We ran DFT (r2SCAN) on Mn5Fe2O4S4 (I-4m2, No. 119) and found that its total magnetic moment per atom is 0.33 μB/atom.

We ran r2SCAN+U on MnFeCrTcO6 (R3, No. 146) and found that its total magnetic moment per atom is 0.00 μB/atom.

When LiBa(BF4)F2 (P2_1, No. 4) is calculated with DFT (PBE), the total magnetic moment per atom is 0.00 μB/atom.

We ran DFT (r2SCAN) on ThCu2 (P6/mmm, No. 191) and found that its total magnetic moment per atom is 0.00 μB/atom.